Formula, Symmetry, Functional, Remark, Net magnetic moment [μB/atom]
RuMnBaH6, P6_3mc, DFT-r2SCAN, -, 0.0
YCr2As3, I4/mmm, r²SCAN+rVV10, the magnetic order is undecided, 1.0
Ni3Ti2As4, C2/m, r²SCAN+rVV10, -, 0.0
Zr2SiSe6, P2_1/c, r²SCAN+rVV10, -, 0.0
Zn3Sb2P4, Pc, r²SCAN+rVV10, -, 0.0
Ir2Ni2Ba3RbO12, P-6m2, DFT-r2SCAN, the magnetic order is undecided, 0.3
VCuRb2O4, C2/m, DFT-r2SCAN, -, 0.0
CuRhRaH6, C2/m, DFT-r2SCAN, -, 0.0
Co2Nb, C2/m, r²SCAN+rVV10, -, 0.0
Ga2Ni2O5, C2, r²SCAN+U, -, 0.1
TiCrPt2O6, P-1, r²SCAN+U, -, 0.0
CuSe, P-3m1, DFT-r2SCAN, -, 0.0
TiLu4N5, I4/m, DFT-r2SCAN, -, 0.0
Al9P, Pmm2, DFT-r2SCAN, -, 0.0
ZnCo2Zr, Fm-3m, DFT-r2SCAN, -, 0.0
In3Cu5, Pm, DFT-r2SCAN, -, 0.0